Task: estimate the MACE-MPA-0 (machine-learned potential) result for TiSi2O6 (C2).
Answer: excess enthalpy over a mechanical mixture of P3221 SiO₂ and P3221 TiO₂ 9.370 meV per atom